Simulation summary

SrAg2GeS2Se2 (C2, no. 5); PET-OMAD-S (machine-learned potential); volume 23 Å^3/atom
In3Ga4P3Sb4 (R3m), at 6 GPa; PBEsol; volume 25 Å^3/atom
FeCo3Ni4 (Immm, no. 71), in the unit cell of FePt3Ni4; vdW-DF2; mean density of states in a window of roughly ±0.2 eV centred on EF 1.299 states/eV per atom; spin polarisation near the Fermi level -75.61 %; largest atomic spin magnetic moment 2.881 μ_B
Mg4ZnTe5 (R3m, no. 160); PBEsol; volume 32 Å^3/atom
CoSnO3 (R-3), -1% uniaxial strain along [0001]; PBEsol+DMFT; maximum long-time d-shell magnetic moment in the paramagnetic phase 2.886 μ_B; maximum equal-time d-shell moment 2.908 μ_B
PtSTe (F-43m); HSE06; bulk modulus B 51 GPa
MnPd3Co3Pt (P4mm), on the lattice of MnFe3Co3Pt; HSE06 (remark: doubtful: it relaxed to a cell whose proportions differ from the given one's by over 8%); calculated band gap Eg 0.0 eV
Sr2RhNiSi2 (P-4m2, no. 115); r²SCAN; mean density of states in a window of roughly ±0.2 eV centred on EF 0.631 states/eV per atom
Sn3Cd2SeTe4 (R3m); PBEsol; volume 28 Å^3/atom
MgAl2SiO6 (R-3, no. 148); r²SCAN; Debye temperature derived from elastic moduli 993.7 K
Hf2VS2Se4 (Cm, no. 8), biaxially strained by +2% in the (001) plane; vdW-DF2; calculated band gap Eg 0.0 eV
CaPO3 (R-3, no. 148); HSE06+BSE; reflectance R at λ = 589 nm 17.43 %; refractive index at 589 nm 2.434